First-principles data

Sr5GdYAl(BNO2)(BO3)5 (P1) was studied in r2SCAN, where its computed electronic band gap equals 3.10 eV. Within evGW0, YIn2(BO3)3 (P-3c1) is found to have a computed electronic band gap of 6.46 eV. Ba2Bi2O5 (P21/c) was studied in r2SCAN, where its computed electronic band gap equals 2.33 eV. Within HSE06, Ga23SbB8N32 (P1) is found to have a computed electronic band gap of 2.12 eV. BiScO4 (P2/c) was studied in HSE06, where its computed electronic band gap equals 2.60 eV. Within HSE06, BaB6O10 (P213) is found to have a computed electronic band gap of 7.12 eV. Sn3WTe3Se2 (Pc) was studied in HSE06+D3, where its computed electronic band gap equals 0.70 eV. Within HSE06, Zn4Se3S (R3m) is found to have a computed electronic band gap of 2.48 eV. Within r2SCAN+rVV10, In2Se3 (R-3c) is found to have a computed electronic band gap of 0.00 eV. In experiments on In2Se3 (α), the band gap is 1.2 eV. Within HSE06 with spin-orbit coupling, LiMgGaP2 (Fdd2) is found to have a computed electronic band gap of 2.05 eV. ErGeSe3 (R-3) was studied in HSE06+D3 (remark: 4f levels left out), where its computed electronic band gap equals 1.91 eV. Na4P2Se6 (P-1) was studied in HSE06, where its computed electronic band gap equals 2.74 eV.